Compound; Symmetry; System; Theory; Remark; Result
clean Cu₂O(111); -; "surface Cu atom (bonded to H and O; 1.1 Å below the adsorbate-free surface's top heavy atom; one of 3 alike) beside reacted trisilylamine (split into H8NSi3 (on Cu and O) and H (on Cu)), adsorbate coverage of 0.81 per nm²"; r2SCAN on r2SCAN+rVV10 geometries; "another termination may be more stable; the surface is metastable, as it has a lower form; other products may be lower"; "Cu Bader charge (ground state) 0.38 e; Bader charge on core-ionised Cu, counting the hole's positive charge 0.91 e; spread of initial-state Cu 2p3/2 binding-energy shifts over like sites (maximum minus minimum) 0.22 eV"
bare Cu(100) slab; -; "surface Cu atom (bonded to 8 Cu, and to S of the adsorbate; 0.1 Å above the adsorbate-free surface's top heavy atom; one of 2 alike) beside intact adsorbed EtSH, adsorbate coverage of 0.99 per nm²"; r2SCAN on r2SCAN+rVV10 geometries; -; "Cu Bader charge (ground state) 0.10 e; Bader charge on core-ionised Cu, counting the hole's positive charge 0.58 e; spread of initial-state Cu 2p3/2 binding-energy shifts over like sites (maximum minus minimum) 0.06 eV"
monoclinic HfO2; P21/c; Ca on Hf's site next to interstitial Cu, charge -3, atom: Cu with 4 O at 1.97 to 2.42 Å, 4 Hf at 2.56 to 2.81 Å and 1 Ca at 2.58 Å, part of the defect; r2SCAN meta-GGA; -; net Bader charge on Cu in the ground state -0.04 e
Mo3Si; Pm-3n; Cu migration by the vacancy mechanism, on Mo's site, paired with a vacancy of Mo; r2SCAN meta-GGA; -; "q_Bader(Cu) at the transition state -0.38 e; μ(Cu) at the transition state 0 μB; defect relaxation volume in the saddle-point configuration -5.8 Å³; minimum Cu-Si distance at the transition state 2.41 angstrom; minimum Cu-Mo distance at the transition state 2.48 angstrom"
nickel disilicide; Fm-3m; Cu diffusion via vacancies, substitutional on the Ni site, paired with V_Ni; r2SCAN meta-GGA; -; "Bader charge on Cu in the most stable configuration -0.58 e; magnetic moment of the copper atom in the minimum-energy configuration 0 μB; ΔV_rel (ground state) -0.9 Å³; shortest Cu–Si interatomic distance in the most stable configuration 2.37 angstrom"
niobium disilicide; P6₂22; interstitial Cu (Cuᵢ) diffusion; r2SCAN meta-GGA; -; "Bader charge on Cu in the most stable configuration -1.61 e; magnetic moment of the copper atom in the minimum-energy configuration 0 μB; ΔV_rel (ground state) 16.3 Å³; shortest Cu–Si interatomic distance in the most stable configuration 2.12 angstrom; shortest Cu–Nb interatomic distance in the most stable configuration 2.68 angstrom"
Ni2Si; Pnma; Cu on Si's site; r2SCAN meta-GGA; -; "QTAIM atomic charge q(Cu) 0.02 e; magnetic moment on the Cu atom 0 μB; defect relaxation volume 0.2 Å³; minimum Cu-Ni distance 2.37 angstrom; minimum Cu-Si distance 2.94 angstrom"